First-principles data

crystal & space group & system & theory & DOS near E$_{F}$ (about ±0.4 eV) [states/eV per atom] \\
\hline
Ti2Nb2C3N & R-3m & - & DFT (PBEsol) & 0.342 \\
InAg$_{2}$Mg$_{8}$ & Imm2 & Ga$_{\mathrm{In}}$, 1 in 4 & hybrid DFT (HSE06) & 0.280 \\